At the r2SCAN+rVV10 level, AlN with 25% cation-site La doping in the layered-hexagonal (h-BN-type) phase, layers held planar (no applied stress, one SQS realization with cell contents Al36La12N48) shows a volume per cation of 25.00 Å3 and a lattice constant ratio (c/a) of 1.335.
At the r2SCAN+rVV10 level, the noncentrosymmetric orthorhombic Pca2₁ polymorph of Hf0.5Zr0.5O2 (no applied stress, one SQS realization with cell contents Hf16Zr16O64) shows a volume per cation of 33.49 Å3 and a mean polar shift of the anions from ideal fluorite positions of 0.288 Å.
At the r2SCAN+rVV10 level, HfO2 in the polar orthorhombic Pca2_1 structure with Al replacing 6.25% and Ce replacing 3.12% of the cations, charge-balanced by vacancies on 1.56% of the O sites (fully relaxed at zero stress, one Hf29Al2CeO63 special quasirandom structure, uniform switching path that exchanges the polar and spacer layers) (remark: another path to the same state is lower) shows a transition-state cell volume normalised by the number of cation sites of 34.85 Å3 and a theoretical E_gap (at the transition state) of 2.05 eV.
According to r2SCAN+rVV10, antipolar Pbca ZrO2 co-doped with 3.12% Y and 3.12% Ga on the cation sublattice and charge-compensated by 1.56% vacancies on the O sublattice (no applied stress, one SQS realization with cell contents Zr30YGaO63) has a volume per cation of 33.73 Å3.
At the r2SCAN+rVV10 level, vacancy-compensated Ca-doped wurtzite Al0.67Sc0.33N (Ca on 12.5% of cation sites, vacancies on 4.17% of N sites) (zero stress, single Al26Sc16Ca6N46 SQS, homogeneous polarization switching via the nonpolar h-BN-like phase) shows a transition-state cell volume normalised by the number of cation sites of 23.43 Å3, a c/a ratio at the saddle point of 1.258 and a theoretical E_gap (at the transition state) of 1.45 eV.
According to r2SCAN+rVV10, polar orthorhombic (Pca21) Hf0.5Zr0.5O2 with Gd on 6.25% of the cation sites and compensating vacancies on 1.56% of the O sites ((111) film at -3% biaxial strain, one quasi-random Hf15Zr15Gd2O63 cell, uniform polarization reversal through the tetragonal structure) (remark: 4f levels left out) has a transition-state cell volume normalised by the number of cation sites of 33.18 Å3 and a theoretical E_gap (at the transition state) of 4.03 eV.
According to r2SCAN+rVV10, polar orthorhombic (Pca21) HfO2 with Ti on 6.25% of the cation sites ((111) film, +1% biaxial strain, Hf30Ti2O64 SQS cell, homogeneous polarization switching with polar and spacer layers interchanged) has a transition-state cell volume normalised by the number of cation sites of 34.72 Å3 and a theoretical E_gap (at the transition state) of 3.80 eV.
At the r2SCAN+rVV10 level, Y-substituted wurtzite GaN (50% cation-site substitution) (zero stress, single Ga24Y24N48 SQS, homogeneous polarization switching via the nonpolar h-BN-like phase) shows a transition-state cell volume normalised by the number of cation sites of 28.09 Å3, a c/a ratio at the saddle point of 1.323 and a theoretical E_gap (at the transition state) of 1.53 eV.
According to r2SCAN+rVV10, polar o-Hf0.5Zr0.5O2 co-doped on the cation sublattice with Gd (12.5%) and Nb (12.5%) (fully relaxed at zero stress, one Hf12Zr12Gd4Nb4O64 special quasirandom structure, uniform switching path that exchanges the polar and spacer layers) (remark: 4f levels left out) has a transition-state cell volume normalised by the number of cation sites of 34.30 Å3 and a theoretical E_gap (at the transition state) of 3.61 eV.
At the r2SCAN+rVV10 level, polar orthorhombic (Pca21) ZrO2 with Al on 6.25% of the cation sites, Ge on 3.12% of the cation sites and compensating vacancies on 1.56% of the O sites (stress-free, one quasi-random Zr29Al2GeO63 cell, lowest unconstrained path found for polarization reversal in 32 formula units) (remark: the polar phase is strongly distorted) shows a transition-state cell volume normalised by the number of cation sites of 33.24 Å3 and a theoretical E_gap (at the transition state) of 3.68 eV.
According to r2SCAN+rVV10, yttrium-doped HfO2 in the polar Pca2_1 phase, Y on 6.25% of cation sites with compensating V_O on 1.56% of O sites ((111) film, in-plane biaxial strain +1%, a single quasi-random Hf30Y2O63 configuration) has a volume per cation of 33.88 Å3, a mean polar shift of the anions from ideal fluorite positions of 0.263 Å and an average in-plane stress (positive = tensile, negative = compressive) of 3.8 GPa.
According to r2SCAN+rVV10, aluminum and niobium co-doped ZrO2, antipolar orthorhombic phase (Pbca), at 12.5% and 12.5% of cation sites, respectively (no applied stress, one SQS realization with cell contents Zr24Al4Nb4O64) has a volume per cation of 32.43 Å3.
At the r2SCAN+rVV10 level, La-substituted wurtzite Al0.83Sc0.17N (2.08% cation-site substitution) (no applied stress, one SQS realization with cell contents Al39Sc8LaN48) shows a volume per cation of 22.26 Å3, a lattice constant ratio (c/a) of 1.578 and an average internal structural parameter u of 0.3861.
At the r2SCAN+rVV10 level, vacancy-compensated Zn-doped wurtzite Al0.67Sc0.33N (Zn on 12.5% of cation sites, vacancies on 4.17% of N sites) (no applied stress, one SQS realization with cell contents Al26Sc16Zn6N46) shows a volume per cation of 23.47 Å3, a lattice constant ratio (c/a) of 1.494 and an average internal structural parameter u of 0.4097.
According to r2SCAN+rVV10, polar orthorhombic (Pca21) HfO2 with Al on 6.25% of the cation sites and Ta on 6.25% of the cation sites (stress-free, one quasi-random Hf28Al2Ta2O64 cell) has a volume per cation of 32.71 Å3 and a mean polar shift of the anions from ideal fluorite positions of 0.258 Å.
According to r2SCAN+rVV10, wurtzite GaN co-doped with Mg (16.7% of cation sites) and Nb (8.33% of cation sites) (zero stress, single Ga36Mg8Nb4N48 SQS, lowest-energy unconstrained switching path found, 48 f.u. reversed) has a transition-state cell volume normalised by the number of cation sites of 24.01 Å3, a c/a ratio at the saddle point of 1.616 and a theoretical E_gap (at the transition state) of 1.63 eV.
At the r2SCAN+rVV10 level, monoclinic (P21/c) HfO2 with Ba on 3.12% of the cation sites and compensating vacancies on 1.56% of the O sites (clamped to the polar phase's (001) plane at -1% biaxial strain, in its own lowest orientation, one quasi-random Hf31BaO63 cell) shows a volume per cation of 33.86 Å3 and an average in-plane stress (positive = tensile, negative = compressive) of -5.0 GPa.
At the r2SCAN+rVV10 level, antipolar orthorhombic (Pbca) ZrO2 with Zn on 3.12% of the cation sites and compensating vacancies on 1.56% of the O sites (stress-free, one quasi-random Zr31ZnO63 cell) shows a volume per cation of 33.64 Å3.
According to r2SCAN+rVV10, polar orthorhombic (Pca21) Hf0.5Zr0.5O2 with Ti on 12.5% of the cation sites (zero stress, single Hf14Zr14Ti4O64 SQS, lowest-energy unconstrained switching path found, 32 f.u. reversed) (remark: the saddle is unconfirmed) has a transition-state cell volume normalised by the number of cation sites of 33.39 Å3 and a theoretical E_gap (at the transition state) of 3.63 eV.
At the r2SCAN+rVV10 level, Zn/Ta co-substituted AlN in the layered hexagonal phase, kept flat, with cation-site fractions of 16.7% and 8.33%, respectively (no applied stress, one SQS realization with cell contents Al36Zn8Ta4N48) shows a volume per cation of 20.56 Å3 and a lattice constant ratio (c/a) of 1.270.
At the r2SCAN+rVV10 level, rock-salt Al0.67Sc0.33N with 6.25% of the cations replaced by Zn and 2.08% of the N atoms removed for charge neutrality (no applied stress, one SQS realization with cell contents Al29Sc16Zn3N47) shows a volume per cation of 18.94 Å3.
According to r2SCAN+rVV10, ZrO2 in the polar orthorhombic Pca2_1 structure with La replacing 6.25% and Ti replacing 3.12% of the cations, charge-balanced by vacancies on 1.56% of the O sites (zero stress, single Zr29La2TiO63 SQS, lowest-energy unconstrained switching path found, 32 f.u. reversed) has a transition-state cell volume normalised by the number of cation sites of 34.52 Å3 and a theoretical E_gap (at the transition state) of 3.39 eV.
According to r2SCAN+rVV10, polar orthorhombic (Pca21) Hf0.5Zr0.5O2 with Ca on 3.12% of the cation sites and compensating vacancies on 1.56% of the O sites ((111) film at 0% biaxial strain, one quasi-random Zr16Hf15CaO63 cell) has a volume per cation of 33.69 Å3, a mean polar shift of the anions from ideal fluorite positions of 0.275 Å and an average in-plane stress (positive = tensile, negative = compressive) of 0.2 GPa.
At the r2SCAN+rVV10 level, wurtzite GaN with Zn on 4.17% of the cation sites and Si on 4.17% of the cation sites (stress-free, one quasi-random Ga44Zn2Si2N48 cell, uniform polarization reversal through the layered hexagonal structure) shows a transition-state cell volume normalised by the number of cation sites of 22.03 Å3, a c/a ratio at the saddle point of 1.424 and a theoretical E_gap (at the transition state) of 1.91 eV.